[r2SCAN molecular dynamics] H-terminated Si(111) with 5.2 H per nm² replaced by Br, one impact of a neutral 25 eV Ar atom, normal incidence, aimed 0.1 Å from the highest Si atom, on a line passing 0.11 Å from an H 1.5 Å above the top and 0.10 Å from an Si at the top, slab at 0 K (remark: one trajectory, not a mean): peak recoil kinetic energy of any single Br atom in the slab = 0.20 eV